Simulation summary

[vdW-DF-cx] monoclinic HfO2 (010) surface, 10.3 Å thick layer: E_vac − E_VBM = 3.65 eV
[rev-vdW-DF2] WSnSe4 (space group P-6m2), Sb substituting for Se (next to 3 W), 6.25% Sb (remark: doubtful: the average over energy may be far from the value at the Fermi level itself, and can even change the other way): D(E) averaged from about 0.4 eV below to about 0.4 eV above EF = 0.336 states/eV per atom
[PET-MAD-S 1.6 (machine-learned potential)] orthorhombic RuWO5 (space group No. 51), Ta replacing W, 1 out of 4: substitution energy E_sub = -2.54 eV
[PBE] cubic ordered CdTe0.125Se0.75S0.125 (space group No. 216): calculated bandgap = 0.37 eV
[PBE+D3(BJ)] monoclinic TaNbWS6 (space group No. 8): cell volume per atom = 18.1 Å³/atom
[EAM (force field)] cubic Al (110) surface (space group No. 225), 5.7 Å thick layer: specific surface energy = 1.04 J/m2; vs observed: Al (Fm-3m): mean surface energy 1.14 J/m² (in ultra high vacuum or helium)
[LDA] Pd, (10-10) thin film, with a thickness of about 9 Å: electron work function = 5.56 eV
[MACE-MPA-0 (machine-learned potential)] Ag3Pd (space group Pm-3m): cell volume per atom = 17.2 Å³/atom
[PET-OMAD-S (machine-learned potential)] tetragonal SnPbSeS (space group No. 119) (remark: doubtful: the cell and its end members may not have kept one structure): excess enthalpy over a mechanical mixture of P4/mmm SnPbSe2 and P4/mmm SnPbS2 = 6.456 meV atom⁻¹
[PET-MAD-S 1.6 (machine-learned potential)] Ba2HfZrO6 (space group P4/mmm): Voigt–Reuss–Hill shear modulus = 102.9 GPa, Young's modulus (Voigt–Reuss–Hill average) = 253.4 GPa, elastic constant C11 = 289.2 GPa, elastic constant C12 = 108.4 GPa, elastic constant C13 = 74.04 GPa, elastic constant C33 = 323.7 GPa
[WC] rhombohedral ordered In0.5Al0.5SnO3 (space group No. 146), neutral interstitial In, relative to the pure elements, supercell of 40 atoms (remark: doubtful: it includes the strain energy of another functional's geometry): energy of formation = 3.04 eV
[HSE06@PBE] cubic CaCl2 (111) surface (space group No. 225), 11.5 Å thick layer: electron affinity χ = 1.83 eV